Computed values

- a-SiO2 slab with 4.1 surface OH per nm², reaction O-H* + AlMe3 → O-AlMe2* + CH4 (AlMe3 = trimethylaluminium), 1.45 nm² supercell: rev-vdW-DF2//r2SCAN+rVV10 (remark: not checked against measurements; one patch of a glass that a learned potential made; the slab has a lower form) ΔE, separated reactants → adsorbed products -2.53 eV, ΔE_rxn (separated reactants → separated products) -2.33 eV, energy required to desorb the gaseous product 0.20 eV
- bare NiSi (010) substrate (Pnma axes, b < a, c), surface Ni atom (bonded to 4 Si, and to Cl and Ta of the adsorbate; 0.4 Å above the adsorbate-free surface's top heavy atom) beside reacted TaCl5 (split into Cl3Ta (on Ni and Si) and 2 × Cl (on Si)), coverage = 0.89/nm2: r2SCAN on r2SCAN+rVV10 geometries (remark: the thin slab distorts; the surface is metastable, as it has a lower form; other products may be lower) net Bader charge of the nickel atom in the ground state -0.33 e, Q_Bader of Ni (final state, incl. core-hole charge) 0.04 e
- InGaZnO4 in P2/m, Li on Zn's site next to Sn on In's site, with its cations ordered, in its lowest form at each charge: DD-r2SCAN (remark: the pair may not be bound; the supercell may bias an open shell's anisotropy; not checked against measurements) lowest eigenvalue of the elastic dipole tensor in charge state +2, with the Fermi level at the VBM (positive for lattice expansion) -3.6 eV, second-largest principal value of the elastic dipole tensor P_ij at q = +2 with the Fermi level at the valence band edge (positive sign for expansion) 0.3 eV, highest principal component of the elastic dipole tensor, P_max (charge state +2, Fermi level at the valence band maximum, positive for expansion of the host) 10.6 eV
- bare Mo(110), reaction [O]* + Mo(NMe2)4 → NMe2* + [O]Mo(NMe2)3 (Mo(NMe2)4 = tetrakis(dimethylamido)molybdenum) at a full inhibitor layer of acetic acid (bound by AcOH → C2H3O* + O* + ½ H2; 3.9 per nm²), 1.54 nm² cell: r2SCAN+rVV10 (remark: not checked against measurements; from a constrained structure, not a true saddle; the adsorbed precursor is ionized, so this holds only at about one per cell; the true top may be higher) E_TS − E_IS, with the adsorbed state as initial state (IS) 1.77 eV
- Si in Fd-3m, under a constant hydrostatic tension of 2 GPa, in tension along [100], other stresses relaxed, stress and strain counted from the hydrostatic state: HSE06 on r2SCAN geometries (remark: on a coarse k-mesh that may miss the band edges) band gap at the r2SCAN maximum stress 0.00 eV
- single W adatom on Ru(0001), with a quarter layer of O in hcp hollows (2×2), reacted surface configurations included: r2SCAN+rVV10 (remark: this method missed its lab check; it reacts with the surface, and a lower structure may well be missing; the slab's magnetism may be an artefact) binding energy relative to the free atom (positive = bound) 7.61 eV
- (Sc, W) co-doped rutile TiO2 with 2 Sc and 1 W on Ti sites in 8 formula units, energetically preferred among the configurations studied, free of stress, space group No. 44 (Imm2), a ≤ b (ideal rutile host axes): r2SCAN+rVV10 (remark: not checked against measurements; the cell is polar, so this may be a frozen ferroelectric's response; undoped rutile TiO2 comes out much too soft; includes local shifts around the defects) formal-charge ionic polarization 3.7 μC cm⁻²
- a-HfO2 slab with 6.7 surface OH per nm², reaction O-H* + Hf(NEtMe)4 → O-Hf(NEtMe)3* + HNEtMe (Hf(NEtMe)4 = tetrakis(ethylmethylamido)hafnium) at a full inhibitor layer of butylphosphonic acid (bound by BuPO3H2 + OH* → PC4H10O3* + H2O; 3.3 per nm²), less one molecule per cell,, surface cell area 1.19 nm², p = 10 Pa: transition-state theory on ωB97M-V//r2SCAN+rVV10 (remark: not checked against measurements; one patch of a glass that a learned potential made; with estimated vibrations) lg(r_net / s⁻¹) per site, competing pathways excluded, T = 150 °C 4.0, lg(r_net / s⁻¹) per site, competing pathways excluded, T = 250 °C 3.0, lg(r_net / s⁻¹) per site, competing pathways excluded, T = 350 °C 1.3
- gas-phase reaction Al(CH2tBu)Cl2 → AlCl2 + CH2tBu: CCSD(T)//PBE0-D3(BJ) (remark: not checked against measurements) DH_298 (bond dissociation enthalpy) 335.7 kJ mol⁻¹
- a-Si3N4 with an areal density of 4.3 per nm² for NH2 and 4.3 per nm² for NH, H2O adsorbed on a full inhibitor layer of acetylacetone (enol) (bound by Hacac + NH2* → C5H7O2* + NH3; 3.4 per nm²), 1.16 nm² supercell: r2SCAN+rVV10 (remark: one patch of a glass that a learned potential made; the slab has a lower form) minimum H(molecule)–O(surface) distance 1.76 Å, net molecular charge in the adsorbed state (Bader partitioning) -0.03 e
- the reaction SiI2OC(CH3)(CHC(CH3)(O))* → acac* + SiI2* on Co/Si-terminated CoSi(100), acac: acetylacetonate: harmonic transition-state theory on optB88-vdW//rev-vdW-DF2 (remark: the same calculation in rev-vdW-DF2 missed its lab check on barriers; an adsorbate has partly split; the barrier may be too low, as DFT didn't follow the whole path) log10 k_fwd (s⁻¹) at 200 °C 5.5, log10 k_fwd (s⁻¹) at 300 °C 6.7, log10 k_fwd (s⁻¹) at 400 °C 7.5
- CCH2CH2C(ads) → CCH2CHC(ads) + H(ads) on the Ir(211) surface: rev-vdW-DF2 (remark: not checked against measurements) Δ_rE for separately adsorbed species -0.06 eV